ωB97M-V//r²SCAN+rVV10 gives the reaction [CH3S]* + HfCl4 → Cl* + [CH3S]HfCl3 at a full inhibitor layer of methanethiol (bound by MeSH + OH* → CH3S* + H2O; 3.3 per nm²) on amorphous HfO2 with 6.7 OH per nm² (1.19 nm² cell) (remark: not checked against measurements; in the adsorbed product the ligand only bridges to the surface; one patch of a glass that a learned potential made) a ΔE, separated reactants → adsorbed products of -1.32 eV.

r²SCAN+rVV10 gives the reaction HfCl4 → HfCl3* + Cl* at a full inhibitor layer of p-toluidine (bound by toluidine → C7H8N* + ½ H2; 1.9 per nm²) on bare Ru(0001) (1.57 nm² cell) (remark: not checked against measurements; the inhibitors move aside, over an unknown barrier) a ΔE, separated reactants → adsorbed products of -1.29 eV.

r²SCAN+rVV10 gives the reaction [C2H5S]* + Mo(CO)6 → [C2H5S]Mo(CO)5* + CO at a full inhibitor layer of ethanethiol (bound by EtSH → C2H5S* + ½ H2; 5.0 per nm²) on bare TiN(100) (1.78 nm² cell) (remark: not checked against measurements; other bonds change too) a ΔE, separated reactants → adsorbed products of 0.48 eV and a ΔE_rxn (separated reactants → separated products) of 0.50 eV.